DFT results

crystal  system  functional  remark  result
CH$_{3}$C(CH$_{2}$)CH$_{3}$ adsorbed on Al-terminated D023-ZrAl$_{3}$(110)  -  optB88-vdW//rev-vdW-DF2  the same calculation in rev-vdW-DF2 missed its lab check on binding energies  ΔG of adsorption at 200 °C and a pressure of 10 Pa, harmonic adsorbate model 0.34 eV; ΔG of adsorption at 300 °C and a pressure of 10 Pa, harmonic adsorbate model 0.61 eV; ΔG of adsorption at 400 °C and a pressure of 10 Pa, harmonic adsorbate model 0.88 eV
adsorbed CH$_{3}$F on Si–Ti-terminated C54-TiSi$_{2}$(131) (lattice constants ordered a < b < c)  -  optB88-vdW//rev-vdW-DF2  the same calculation in rev-vdW-DF2 missed its lab check on binding energies  ΔG of adsorption at 200 °C and a pressure of 10 Pa, harmonic adsorbate model 0.24 eV; ΔG of adsorption at 300 °C and a pressure of 10 Pa, harmonic adsorbate model 0.45 eV; ΔG of adsorption at 400 °C and a pressure of 10 Pa, harmonic adsorbate model 0.66 eV
AlHF$_{2}$ adsorbed on the Al/Ru termination of RuAl(110)  -  optB88-vdW//rev-vdW-DF2  the same calculation in rev-vdW-DF2 missed its lab check on binding energies  ΔG of adsorption at 200 °C and a pressure of 10 Pa, harmonic adsorbate model -1.37 eV; ΔG of adsorption at 300 °C and a pressure of 10 Pa, harmonic adsorbate model -1.11 eV; ΔG of adsorption at 400 °C and a pressure of 10 Pa, harmonic adsorbate model -0.86 eV
Al(EtCp) adsorbed on Al-terminated Ni2Al3(10-11)  -  rev-vdW-DF2  this method missed its lab check on binding energies  ΔG of adsorption at 200 °C and a pressure of 10 Pa, harmonic adsorbate model -0.55 eV; ΔG of adsorption at 300 °C and a pressure of 10 Pa, harmonic adsorbate model -0.28 eV; ΔG of adsorption at 400 °C and a pressure of 10 Pa, harmonic adsorbate model -0.02 eV
AlCpI2 adsorbed on Al/Cu-terminated η2-CuAl(001) (axes b < c < a)  -  rev-vdW-DF2  this method missed its lab check on binding energies; an adsorbate's ring lies on the surface, and has nearly left its metal  ΔG of adsorption at 200 °C and a pressure of 10 Pa, harmonic adsorbate model -1.20 eV; ΔG of adsorption at 300 °C and a pressure of 10 Pa, harmonic adsorbate model -0.89 eV; ΔG of adsorption at 400 °C and a pressure of 10 Pa, harmonic adsorbate model -0.58 eV
AlClI$_{2}$ on the Al-terminated (100) surface of NiAl  -  rev-vdW-DF2  this method missed its lab check on binding energies; some starts fell apart, so it may be short-lived  ΔG of adsorption at 200 °C and a pressure of 10 Pa, harmonic adsorbate model -1.71 eV; ΔG of adsorption at 300 °C and a pressure of 10 Pa, harmonic adsorbate model -1.44 eV; ΔG of adsorption at 400 °C and a pressure of 10 Pa, harmonic adsorbate model -1.18 eV
C$_{2}$H$_{4}$ adsorbed on the Rh(100) surface  -  rev-vdW-DF2  this method missed its lab check on binding energies  ΔG of adsorption at 200 °C and a pressure of 10 Pa, harmonic adsorbate model -0.27 eV; ΔG of adsorption at 300 °C and a pressure of 10 Pa, harmonic adsorbate model -0.03 eV; ΔG of adsorption at 400 °C and a pressure of 10 Pa, harmonic adsorbate model 0.20 eV
SiH2F2 adsorbed on Si-terminated Mo5Si3(110)  -  rev-vdW-DF2  this method missed its lab check on binding energies  ΔG of adsorption at 200 °C and a pressure of 10 Pa, harmonic adsorbate model 0.03 eV; ΔG of adsorption at 300 °C and a pressure of 10 Pa, harmonic adsorbate model 0.29 eV; ΔG of adsorption at 400 °C and a pressure of 10 Pa, harmonic adsorbate model 0.53 eV
SiFI3 adsorbed on the Si-terminated HfSi(210) surface (b < c < a)  -  r2SCAN+rVV10//rev-vdW-DF2  the same calculation in rev-vdW-DF2 missed its lab check on binding energies; an adsorbate has partly split; some starts fell apart, so it may be short-lived  ΔG of adsorption at 200 °C and a pressure of 10 Pa, harmonic adsorbate model -1.35 eV; ΔG of adsorption at 300 °C and a pressure of 10 Pa, harmonic adsorbate model -1.10 eV; ΔG of adsorption at 400 °C and a pressure of 10 Pa, harmonic adsorbate model -0.85 eV
PF$_{3}$ adsorbed on tetragonal MoSi$_{2}$(110) with mixed Mo/Si termination  -  r2SCAN+rVV10//rev-vdW-DF2  the same calculation in rev-vdW-DF2 missed its lab check on binding energies  ΔG of adsorption at 200 °C and a pressure of 10 Pa, harmonic adsorbate model -0.73 eV; ΔG of adsorption at 300 °C and a pressure of 10 Pa, harmonic adsorbate model -0.48 eV; ΔG of adsorption at 400 °C and a pressure of 10 Pa, harmonic adsorbate model -0.24 eV
Al(Me-amd)(C$_{2}$H$_{5}$)$_{2}$* on mixed Al/Sc-terminated Al$_{3}$Sc(111)  Me-amd: N,N'-dimethylacetamidinate  optB88-vdW//rev-vdW-DF2  the same calculation in rev-vdW-DF2 missed its lab check on binding energies  ΔG of adsorption at 200 °C and a pressure of 10 Pa, harmonic adsorbate model 0.13 eV
atomic F adsorbed on Al/Cu-terminated θ-CuAl2(101)  -  rev-vdW-DF2  this method missed its lab check on binding energies  ΔG of adsorption at 200 °C and a pressure of 10 Pa, harmonic adsorbate model -4.47 eV; ΔG of adsorption at 300 °C and a pressure of 10 Pa, harmonic adsorbate model -4.27 eV; ΔG of adsorption at 400 °C and a pressure of 10 Pa, harmonic adsorbate model -4.07 eV